CaTiO3 (perovskite, 8 f.u.) with Zn-for-Ti substitution (×1) and O vacancy (×1) (0 K clamped monodomain response, lowest-energy atomic arrangement found, zero-stress geometry in P1, axes apc ≤ bpc ≤ cpc) was studied in PBEsol (remark: the same calculation in r2SCAN+rVV10 missed its lab check; the cell is polar, so this may be a frozen ferroelectric's response; r2SCAN+rVV10 overestimates undoped CaTiO3's permittivity), where its smallest principal static dielectric constant εs,min equals 115, its intermediate principal component of the diagonalized static dielectric tensor equals 141 and its max. principal static k-value equals 181. rocksalt MgO with 1 Nb_Mg and 3 Li_Mg per 16 f.u. (lowest arrangement found, stress-free, space group Fmm2, pseudocubic axes a ≤ b ≤ c, single domain at 0 K and fixed strain) was studied in PBEsol (remark: the same calculation in r2SCAN+rVV10 missed its lab check; r2SCAN+rVV10 misses the rise in permittivity seen in real (Be,Mg)O films), where its smallest principal static dielectric constant εs,min equals 13.7, its intermediate principal component of the diagonalized static dielectric tensor equals 13.9 and its max. principal static k-value equals 14.7.